Simulation summary

| Compound | Case | Method | Remark | Energy change on moving the solute from a substitutional site in bulk NiSi to the segregation site [eV] |
|---|---|---|---|---|
| Ag on the Ni site at the (110) twin boundary in MnP-type NiSi | solute replacing Ni at 2.7 Å from the GB plane, coverage of 1 atom per 0.68 nm² | r²SCAN | not checked against measurements | -0.11 |